DFT results

Crystal & Symmetry & Case & Functional & Result \\
\hline
monoclinic NaLaMgWO$_{6}$ & C2/m & - & HSE & calculated band gap 4.63 eV \\
tetragonal MgMnPF & P4/nmm & - & r²SCAN & energy of formation -1.69 eV per atom \\
rhombohedral Lu6MoO12 & R-3 & - & r²SCAN & density 9.18 g/cm³; energy above competing phases 1 meV/atom; cohesive energy 6.99 eV/atom \\
Si2TeSe & Pm & wavelength: 633, thickness: 10 & GGA-PBEsol & least plasma energy over polarisations 1.66 eV; ratio of the second-greatest to the greatest of the three principal plasma energies 0.80; reflectance at 633 nm 78 %; plasmonic quality −ε1/ε2 at 633 nm 0.80; lightness L* 89; redness a* -1 \\